{"formula": "orthorhombic MnAlSi", "sg": "Pnma, orthorhombic", "case": "neutral Si-on-Mn antisite defect, simulation box of 24 atoms", "xc": "DFT (LDA)", "remark": "doubtful: the moment doesn't fit the electron count, so bands are partly filled on this k-mesh", "net spin moment of the cell [μB]": 1.879, "largest spin moment on one atom [μB]": 0.579}
{"formula": "EuBrI", "sg": "Pnma", "case": "S substituting for Br, 1 in 8", "xc": "DFT (r2SCAN)", "net spin moment of the cell [μB]": 55, "largest spin moment on one atom [μB]": 6.890}
{"formula": "Cs2ZnPo2", "sg": "C2/c", "case": "Ba substituting for Cs, 1 in 12", "xc": "r2SCAN+D4", "remark": "doubtful: the moment doesn't fit the electron count, so bands are partly filled on this k-mesh", "net spin moment of the cell [μB]": 0.778, "largest spin moment on one atom [μB]": 0.192}
{"formula": "rhombohedral Mg2YBiO6", "sg": "R3, rhombohedral", "case": "Sn atom occupying a Bi lattice site, 1-in-4 replacement", "xc": "DFT-PBEsol", "net spin moment of the cell [μB]": 1, "largest spin moment on one atom [μB]": 0.142}
{"formula": "tetragonal Be2Zn3SSe4", "sg": "I-4m2, tetragonal", "case": "P atom occupying a S lattice site, 1-in-5 replacement", "xc": "DFT-PBEsol", "net spin moment of the cell [μB]": 0.952, "largest spin moment on one atom [μB]": 0.220}
{"formula": "orthorhombic RbCa2Cl5", "sg": "Immm, orthorhombic", "case": "neutral Cl vacancy defect (3-fold site), simulation box of 32 atoms", "xc": "DFT-PBEsol", "net spin moment of the cell [μB]": 1, "largest spin moment on one atom [μB]": 0.059}
{"formula": "orthorhombic BaO3", "sg": "Aea2, orthorhombic", "case": "P atom occupying an O lattice site (5-fold site), x_P = 16.7%", "xc": "DFT (LDA)", "remark": "doubtful", "net spin moment of the cell [μB]": 0.366, "largest spin moment on one atom [μB]": 0.036}
{"formula": "cubic CoPt7", "sg": "Fm-3m, cubic", "case": "Cu atom occupying a Co lattice site, 1-in-4 replacement", "xc": "hybrid DFT (HSE06)", "remark": "doubtful", "net spin moment of the cell [μB]": 18.96}
{"formula": "delafossite CuGaO2", "sg": "R-3m", "case": "Rh substituting for Cu, 14.3% Rh", "xc": "DFT-PBEsol", "remark": "doubtful", "net spin moment of the cell [μB]": 0.125, "largest spin moment on one atom [μB]": 0.096}
{"formula": "chalcopyrite AgAlS2", "sg": "I-42d, tetragonal", "case": "W atom occupying an Al lattice site, 1-in-10 replacement", "xc": "MS0", "net spin moment of the cell [μB]": 0.998, "largest spin moment on one atom [μB]": 0.644}
{"formula": "L12 Ni3Fe", "sg": "Pm-3m, cubic", "case": "Be atom occupying a Ni lattice site, 1-in-24 replacement", "xc": "HSE03", "remark": "doubtful", "net spin moment of the cell [μB]": 46.5}
{"formula": "Na4CdAs2", "sg": "R-3m", "case": "neutral Na vacancy (9-fold site), 28-atom cell", "xc": "optPBE-vdW", "remark": "doubtful", "net spin moment of the cell [μB]": 0.257, "largest spin moment on one atom [μB]": 0.029}
{"formula": "tetragonal CsK2CoO2", "sg": "I4/mmm, tetragonal", "case": "neutral Cs self-interstitial, simulation box of 30 atoms", "xc": "DFT (r2SCAN)", "remark": "doubtful", "net spin moment of the cell [μB]": 9.007}
{"formula": "cubic Lu4PtCd", "sg": "F-43m, cubic", "case": "neutral Cd self-interstitial, simulation box of 24 atoms", "xc": "DFT (r2SCAN)", "remark": "doubtful", "net spin moment of the cell [μB]": 0.144, "largest spin moment on one atom [μB]": 0.010}
{"formula": "tetragonal Rb2HfClBr5", "sg": "I4mm, tetragonal", "case": "Te atom occupying a Br lattice site (5-fold site), 1-in-20 replacement", "xc": "DFT-PBEsol", "net spin moment of the cell [μB]": 1, "largest spin moment on one atom [μB]": 0.482}
{"formula": "thortveitite (Sc2Si2O7)", "case": "Cu atom occupying a Si lattice site, x_Cu = 16.7%", "xc": "DFT-PBEsol", "net spin moment of the cell [μB]": 3, "largest spin moment on one atom [μB]": 1.017}